At the HSE level, ordered PtIn0.5Ga0.5 (P4/mmm, No. 123) (remark: without LO-TO splitting) shows a highest zone-center phonon of 183 cm-1.
At the PET-OMat-S (machine-learned potential) level, AgSiP (R3m, No. 160) shows a volume of 21 Å³/atom.
According to SCAN0, CsLi2ScBr6 (R-3, No. 148) has a calculated band gap of 5.8 eV.
According to DFT-LDA, ordered GaP0.8As0.2 (R3m, No. 160) has a hole mass (harmonic mean over directions) of 0.189 m_e.
At the r²SCAN level, Mg2PtO4 (Imma, No. 74) shows a density of 6.597 g/cm³, a mean distance to the nearest neighbour of 1.997 Å, a lattice constant a of 5.935 Å, a lattice constant b of 6.127 Å, a lattice constant c of 8.519 Å and a mean distance from the Mg site to its first shell of neighbours of 2.040 Å.
At the HISS level, HfAl2Mn3 (P4/mmm) shows a magnetic moment of 1.9 μB/atom.
According to HSE, ordered Cs0.5Na0.5MgP (P4mm, No. 99) has a calculated band gap of 1.9 eV.
According to r²SCAN, Sn3Si5GeC3 (Cm, No. 8) (+3% biaxial strain in the (001) plane, other dimensions held) (remark: without LO-TO splitting) has a highest zone-center phonon of 694 cm-1.